DFT results

ωB97M-V//r2SCAN+rVV10 run on ZnF2(110), reaction Zn(C2H5)* + F* → Zn vacancy + ZnF(C2H5)(g) at a top Zn atom (originally bonded to 5 F), lateral cell area of 1.65 nm² (remark: not checked against measurements; a state may be metastable) finished: energy change on desorption of the etch product = 2.42 eV